Task: estimate the rev-vdW-DF2 result for MoSTe3Ti (P3m1) (-0.75% uniaxial strain parallel to [0001]).
Answer: mean lateral strain ε_lat 0.067 %

Q: What does PBE+D3(BJ) give for Ga4S2SeTe (P3m1) (-2% uniaxial strain parallel to [1-100])?
A: The mean lateral strain ε_lat is 0.519 %.

Task: estimate the PBEsol result for AgFSSr (P4/nmm) (-1.2% uniaxial strain parallel to [001]).
Answer: mean lateral strain ε_lat 0.380 %

Q: What does PBEsol give for CMoTi (P3m1) (+0.5% uniaxial strain parallel to [0001])?
A: The mean lateral strain ε_lat is -0.103 %.

Q: What does PBEsol give for O8PbSiZr2 (I-4m2) (+0.8% uniaxial strain parallel to [001])?
A: The mean lateral strain ε_lat is -0.273 %.

Task: estimate the PBE result for C5Mo2Si2Ti (R3m) (+1.5% uniaxial strain parallel to [1-100]).
Answer: mean lateral strain ε_lat -0.413 %

Task: estimate the r²SCAN result for CoNi4Si10 (R-3m) (-1.5% uniaxial strain parallel to [0001]).
Answer: mean lateral strain ε_lat 0.326 %

Task: estimate the PBE result for ordered Nb0.5Ta0.5P (P-6m2) (-1% uniaxial strain parallel to [1-100]).
Answer: mean lateral strain ε_lat 0.264 %

Task: estimate the PBEsol result for Hg3STe2 (P3m1) (+1.5% uniaxial strain along [0001]).
Answer: mean lateral strain ε_lat -0.472 %

Task: estimate the PBE+D3(BJ) result for Mo2SSe2Te (P3m1) (-1.5% uniaxial strain along [0001]).
Answer: mean lateral strain ε_lat 0.106 %

Task: estimate the PBEsol result for FeSe (P63/mmc) (-0.75% uniaxial strain along [1-100]).
Answer: mean lateral strain ε_lat 0.237 %

Q: What does PBEsol give for Co3Ge2 (P-6m2) (+0.75% uniaxial strain parallel to [0001])?
A: The mean lateral strain ε_lat is -0.161 %.

Task: estimate the PBE result for CuPt-ordered Ga0.5Al0.5As (+1.5% uniaxial strain parallel to [1-100]).
Answer: mean lateral strain ε_lat -0.342 %

Q: What does PBEsol give for Co2GePd2Si (P3m1) (-2.25% uniaxial strain parallel to [0001])?
A: The mean lateral strain ε_lat is 0.671 %.

Q: What does PBE give for Al6MoTi (P4/mmm) (-1% uniaxial strain parallel to [001])?
A: The mean lateral strain ε_lat is 0.167 %.

Task: estimate the PBE result for ordered Hf0.2Zr0.8N (R-3m) (-1.5% uniaxial strain parallel to [0001]).
Answer: mean lateral strain ε_lat 0.468 %

Task: estimate the r²SCAN result for BiGeScTe4 (I-4m2) (+3% uniaxial strain parallel to [001]).
Answer: mean lateral strain ε_lat -0.228 %

Q: What does LDA give for HfZrNi2Sn2 (R3m) (+1% uniaxial strain along [0001])?
A: The mean lateral strain ε_lat is -0.268 %.

Q: What does r²SCAN give for Au3Pd (I4/mmm) (-0.75% uniaxial strain parallel to [001])?
A: The mean lateral strain ε_lat is 0.366 %.

Task: estimate the PBE result for Al2FeLa3O9 (P4/mmm) (+3% uniaxial strain parallel to [001]).
Answer: mean lateral strain ε_lat -0.508 %

Q: What does PBE+D3(BJ) give for Ta2WMoSe8 (P3m1) (+0.75% uniaxial strain along [11-20])?
A: The mean lateral strain ε_lat is -0.145 %.

Task: estimate the PBEsol result for AlGaInSb3 (P3m1) (+2% uniaxial strain parallel to [1-100]).
Answer: mean lateral strain ε_lat -0.545 %

Task: estimate the PBE result for CoMnNb2Sb2 (R3m) (-1.5% uniaxial strain parallel to [11-20]).
Answer: mean lateral strain ε_lat 0.476 %

Q: What does LDA give for Al2InGaO6 (P-3m1) (+0.75% uniaxial strain along [0001])?
A: The mean lateral strain ε_lat is -0.188 %.